First-principles data

[PBE+D3(BJ)] NbWSe3Te (P3m1): bulk modulus K = 49 GPa
[AM05] wurtzite AlAs (P63mc): calculated smallest direct gap = 1.800 eV [experiment: AlAs (F-43m): smallest direct gap = 3.1 eV (0 K, at zone centre)]
[rev-vdW-DF2] CdC12, sheet: calculated electronic band gap = 0.00 eV
[PBE] In4GaSb5 (Cm), +1.2% biaxial strain in the (001) plane (remark: doubtful): strain energy per atom = 1.929 meV per atom